Formula, Space group, Case, Theory, Remark, Result
ScAs3S6, P21/m, "P substituting for As (site 1 of 3), 1 in 12", HSE06+D3(BJ), "doubtful: the cells may differ in a second way, such as a distortion that only some of them made, so their differences needn't come from the stated change", theoretical width of the largest electronic gap close to EF 1.272 eV; theoretical E_gap (HOMO-LUMO) 1.272 eV
(010)-oriented CsAsH surface, "C2/m, monoclinic", slab thickness = 5.6 Å, LDA, -, valence band maximum below the vacuum level 1.77 eV